Simulation summary

* ordered GeSe0.5Te0.5, two-dimensional structure, uniaxial strain εyy = +1%, y in-plane and ⊥ shortest lattice vector: LDA+SOC ionization potential 4.49 eV
* tetragonal ordered Hg0.2Mg0.8Te [I-4]: PBEsol hole mass (harmonic mean over directions) 0.342 m_e
* orthorhombic PbIn2O4 [Ama2]: PBEsol density 6.516 g/cm³, mean distance to the nearest neighbour 2.080 Å, lattice constant a 8.777 Å, lattice constant b 10.15 Å, lattice constant c 5.728 Å, mean distance from the In site to its 4 nearest neighbours 2.060 Å
* cubic CdZnSc4O8 [F-43m]: vdW-DF-cx calculated smallest direct gap 3.078 eV
* hexagonal HfMo [P-6m2]: LAK calculated band gap 0.00 eV
* hexagonal ordered Si0.25Ge0.75 [P-6m2], +2% uniaxial deformation along [1-100], cell otherwise fixed: GFN1-xTB (tight binding) (remark: without LO-TO splitting) top optical phonon 356 cm⁻¹
* rhombohedral LaNi3 [R-3m], (0001) biaxial strain, ε = +0.5%: PBEsol energy relative to the unstrained cell 0.518 meV/atom, mean in-plane stress, positive in tension 1.124 GPa
* triclinic Ag4TeO5 [P-1]: PBE (remark: doubtful: it includes the strain energy of another functional's geometry) energy of formation -0.25 eV per atom
* cubic Ba2PbHfO6 [Fm-3m]: r2SCAN volume 15.1 Å³ per atom
* cubic ordered Sn0.5Si0.5O2 [F-43m]: WC calculated smallest direct gap 2.678 eV
* GaAl2Sb3 [Imm2]: PBEsol calculated smallest direct gap 0.895 eV
* rhombohedral Sc2AlGaO6 [R3], (0001) biaxial strain, ε = +1.2%: PBE strain normal to the (0001) plane -0.920 %